Simulation summary

1. NdFeSi3 (space group Fmm2): r²SCAN magnetic moment per atom 0.64 μB per atom
2. Ca2RhGaN (space group P4/mmm): HSE V/N 18.9 Å³/atom